crystal & space group & functional & V/N [Å3/atom] \\
\hline
Ag$_2$S$_2$SiTe & Imm2 & r2SCAN & 24 \\
IrScSn & F$\bar{4}$3m & PBEsol & 21 \\